Simulation summary

## Sc₄CO₂N (I4/mmm, No. 139)
DFT-r2SCAN results
σ_abs/V for a small spherical nanoparticle in water at λ = 400–700 nm: 16 μm²/μm³
σ_abs/V for a small spherical nanoparticle in water at λ = 700–1350 nm: 20 μm²/μm³

## Fe₃O(TeO₃)₃Cl (P2₁/c, No. 14)
r²SCAN+U results
abs(m_spin) on Fe (SOC): 3.96 μB